Calculated properties

LDA predicts that LiAlNCl (space group R3m) (remark: doubtful: it includes the strain energy of another functional's geometry) has a formation energy of -1.47 eV per atom.

PET-OMAD-S (machine-learned potential) gives hafnium indium carbide MAX phase (space group P6₃/mmc, #194) a formation energy of -0.77 eV per atom.